First-principles data

α-VIr (Cmmm) was studied in vdW-DF2, where its formation enthalpy equals -0.5 eV/atom.

hexagonal MnPtGa was studied in rev-vdW-DF2, where its formation enthalpy equals -0.4 eV/atom.